* MgCu2CdSb2 (P-4m2): DFT-r2SCAN density 6.89 g/cm³, energy above competing phases 26 meV/atom, cohesive energy 2.79 eV/atom, states at Fermi level 0.19 per eV per atom
* orthorhombic K₂NiSe₂ (Immm, #71): r2SCAN+rVV10 density 3.91 g/cm³, cohesive energy 3.40 eV/atom
* Ba2PbB6O12 (R-3c): DFT-r2SCAN density 4.36 g/cm³, energy above competing phases 6 meV/atom, cohesive energy 6.40 eV/atom
* cubic BiPdI (P2₁3, #198): DFT-r2SCAN density 8.89 g/cm³, energy above competing phases 247 meV/atom, cohesive energy 2.69 eV/atom, states at Fermi level 0.59 per eV per atom
* trigonal Y₂Tl₂N (P-3m1, #164): r2SCAN+rVV10 density 9.17 g/cm³, energy above competing phases 109 meV/atom, cohesive energy 4.59 eV/atom, states at Fermi level 0.36 per eV per atom
* cubic perovskite RbPaO₃, without spin polarization: r2SCAN+rVV10 density 7.26 g/cm³, cohesive energy 6.64 eV/atom
* rhombohedral Ho₄O₅Cl₂ (R-3m, #166): r2SCAN+D4 density 7.55 g/cm³, energy above competing phases 28 meV/atom
* orthorhombic barium tetraborate (Ama2, #40): DFT-r2SCAN density 3.11 g/cm³, cohesive energy 6.61 eV/atom [experiment: BaB4O7 (monoclinic, P21/c): density 3.57 g/cm³ (single crystal)]
* monoclinic Ba₃HfSb₂O₉ (Cm, #8), without spin polarization: DFT-r2SCAN density 7.17 g/cm³, cohesive energy 5.55 eV/atom
* TiTaS2 (P-6m2): DFT-r2SCAN density 8.08 g/cm³, energy above competing phases 102 meV/atom, cohesive energy 5.90 eV/atom, states at Fermi level 0.55 per eV per atom
* tetragonal Pd₅GaAs (P4/mmm, #123): DFT-r2SCAN density 10.42 g/cm³, energy above competing phases -17 meV/atom, cohesive energy 4.25 eV/atom, states at Fermi level 0.12 per eV per atom
* CsKSe3 (Cmc21): r2SCAN+rVV10 density 4.06 g/cm³, energy above competing phases 3 meV/atom, cohesive energy 2.94 eV/atom
* tetragonal Tl₂BaTe₄ (I422, #97): r2SCAN+rVV10 density 6.66 g/cm³, energy above competing phases 78 meV/atom, cohesive energy 3.12 eV/atom
* orthorhombic TaNiH₂ (Cmcm, #63): DFT-r2SCAN density 11.96 g/cm³, cohesive energy 4.48 eV/atom, states at Fermi level 0.30 per eV per atom
* tetragonal MnCu₂P₂ (P-4m2, #115): DFT-r2SCAN density 5.05 g/cm³, energy above competing phases 134 meV/atom, cohesive energy 3.72 eV/atom, states at Fermi level 0.48 per eV per atom
* orthorhombic In₄As₂Se₃ (Imm2, #44): DFT-r2SCAN density 5.23 g/cm³, energy above competing phases 11 meV/atom, cohesive energy 3.09 eV/atom